Calculated properties

amorphous TiO2 with 4.1 OH per nm², carrying the product of O-H* + MoO2Br2 → O-MoO2Br* + HBr, reaction MoO2Br* + H2 → MoHO2* + HBr, 1.46 nm² cell, gas at 10 Pa; transition-state theory on HSE06-D3(BJ)//r2SCAN+rVV10 (remark: not checked against measurements; one patch of a glass that a learned potential made; the precursor's own reaction is doubtful); activation energy for reaction out of the adsorbed state from the Arrhenius equation at 250 °C 1.25 eV; lg(k/s⁻¹) for the reaction starting from the adsorbed state, 250 °C -2.3; log10 of the rate constant of the reverse reaction in s⁻¹ at 250 °C 7.1; Ea,des of the gaseous product at 250 °C (Arrhenius) 0.39 eV; log10 of the first-order rate constant for desorption of the gaseous product in s⁻¹ at 250 °C 11.2; log10 of the probability of reaction per gas-surface collision at 250 °C -14.5